DFT results

ScHf3N2 (P-3m1) was studied in revTPSS, where its magnetic moment equals 0.00 Bohr magnetons per atom.
SrCd2Cl6 (P-31m) was studied in r2SCAN+rVV10, where its magnetic moment equals 0.00 Bohr magnetons per atom.
Ca<sub>2</sub>Hg<sub>7</sub> (No. 164) was studied in r²SCAN, where its magnetic moment equals 0.00 Bohr magnetons per atom.
Ac<sub>4</sub>AsTe<sub>3</sub> (No. 65) was studied in r2SCAN+rVV10, where its magnetic moment equals 0.00 Bohr magnetons per atom.
Within r²SCAN, La<sub>3</sub>Tb (No. 139) (remark: 4f moments left out) is found to have a magnetic moment of 0.00 Bohr magnetons per atom.
Within r²SCAN, NaFe<sub>6</sub>Ge<sub>6</sub> (No. 71) is found to have a magnetic moment of 0.00 Bohr magnetons per atom.
Within r2SCAN+U, Ca<sub>6</sub>TiO<sub>8</sub> (No. 225) is found to have a magnetic moment of 0.00 Bohr magnetons per atom.
Within r2SCAN+rVV10, aluminum chloride (C2/m, monoclinic) is found to have a magnetic moment of 0.00 Bohr magnetons per atom.
Sr<sub>2</sub>HfS<sub>4</sub> (No. 55) was studied in r2SCANh, where its magnetic moment equals 0.00 Bohr magnetons per atom.
Within r²SCAN, MnFe<sub>6</sub>Ga<sub>6</sub> (No. 166) is found to have a magnetic moment of 1.48 Bohr magnetons per atom.
Within r²SCAN, Y<sub>4</sub>Pt<sub>3</sub>Zn (No. 25) is found to have a magnetic moment of 0.00 Bohr magnetons per atom.
Ag<sub>2</sub>SnTe<sub>3</sub> (No. 44) was studied in r2SCAN+rVV10, where its magnetic moment equals 0.00 Bohr magnetons per atom.